DFT results

formula  space group  case  theory  remark  result
HfO2  Pca21, #29  interstitial H (H_i), net spin 0 μB at charge +1 and 1 μB at charge 0  DD-r2SCAN  one charge is never the lowest (negative U); such values missed their lab check  vertical excitation energy from the defect level to the CBM, initial charge state 0 2.67 eV; vertical emission energy for recombination of a valence band hole with the defect in charge state 0 4.21 eV
alpha-quartz SiO2  P3221  Se on O's site, net spin 1 μB at charge -1 and 0 μB at charge -2, in a metastable form at charge -2  r²SCAN  one charge is never the lowest (negative U); it has rearranged away from the named sites; one charge would lose its carrier to a band; such energies were too low in their lab check  vertical excitation energy from the defect level to the CBM, initial charge state -2 3.15 eV; vertical emission energy for recombination of a valence band hole with the defect in charge state -2 3.46 eV
4H-SiC  P63mc  S on Si's site, on the quasi-cubic site of Si, net spin 0 μB at charge 0 and 1 μB at charge -1, in a metastable form at charge 0  r²SCAN  such energies were too low in their lab check  vertical excitation energy from the defect level to the CBM, initial charge state -1 0.72 eV; vertical emission energy for recombination of a valence band hole with the defect in charge state -1 1.89 eV
monoclinic ZrO2  P21/c  Cr on Zr's site, net spin 3 μB at charge -1 and 4 μB at charge -2  HSE06  such energies were too low in their lab check  vertical excitation energy from the defect level to the CBM, initial charge state -2 3.03 eV
β-N4Si3  -  P dopant on a Si site (PSi), net spin 0 μB at charge -1 and 1 μB at charge -2  HISS  it has rearranged away from the named sites; one charge is never the lowest (negative U); such values missed their lab check  vertical excitation energy from the defect level to the CBM, initial charge state -2 3.14 eV; vertical emission energy for recombination of a valence band hole with the defect in charge state -2 3.49 eV
zinc-blende SiGe  F-43m  interstitial B, an ordered alloy, net spin 1 μB at charge 0 and 0 μB at charge -1, in a metastable form at charge -1  HISS  one charge is never the lowest (negative U); a lower electronic state was found; such values missed their lab check  vertical excitation energy from the defect level to the CBM, initial charge state -1 0.43 eV; vertical emission energy for recombination of a valence band hole with the defect in charge state -1 0.92 eV
α-GaN  -  Pb dopant on a Ga site (PbGa), net spin 1 μB at charge 0 and 0 μB at charge -1  HSE06  such energies were too low in their lab check  vertical excitation energy from the defect level to the CBM, initial charge state -1 0.80 eV; vertical emission energy for recombination of a valence band hole with the defect in charge state -1 2.41 eV
alpha-Al2O3  R-3c, #167  Ga dopant on an Al site (GaAl), net spin 0 μB at charge 0 and 1 μB at charge -1  DD-r2SCAN  one charge is never the lowest (negative U); such values missed their lab check  vertical excitation energy from the defect level to the CBM, initial charge state -1 3.28 eV; vertical emission energy for recombination of a valence band hole with the defect in charge state -1 6.87 eV